DFT results

HSE06 run on NaCoH4 (space group Cmcm, #63) finished: computed band gap = 2.6 eV
r2SCAN+U run on Mn6CrO7 (space group C2/m, #12) finished: computed band gap = 0.8 eV
HSE06 run on CoSc2VN4 (space group P-1, #2) finished: computed band gap = 1.8 eV
r2SCAN run on TaN2 (space group C2/m, #12) finished: computed band gap = 0.5 eV
HSE06 run on Cd2BeO3 (space group Cmc2_1, #36) finished: computed band gap = 2.2 eV
HSE06 run on NiAl3O6 (space group P1, #1) finished: computed band gap = 2.3 eV
HSE06 run on RaAcGe3 (space group I-42d, #122) finished: computed band gap = 0.0 eV
HSE06 run on NaSb (space group P2_1/c, #14) finished: computed band gap = 0.9 eV; vs lab value: band gap = 0.82 eV
HSE06 run on ordered Ta0.5Nb0.5S2 (space group Pmma, #51) finished: computed band gap = 0.5 eV
HSE06 run on BaB3C2N (space group C2, #5) finished: computed band gap = 0.0 eV
r2SCAN run on ZrNb2O5 (space group P-1, #2) finished: computed band gap = 0.5 eV
r2SCAN run on AlMo2N5 (space group P-1) finished: computed band gap = 0.4 eV
r2SCAN run on CoAlB (space group Cmcm, #63) finished: computed band gap = 0.0 eV
r2SCAN+U run on Cr2NbO6 (space group Pc, #7) finished: computed band gap = 0.0 eV
G0W0 with spin-orbit coupling run on CsNa2SbSe4 (space group I-42m, #121) finished: computed band gap = 3.4 eV
r2SCAN run on As4Te4 (space group P2_1/c, #14) finished: computed band gap = 0.6 eV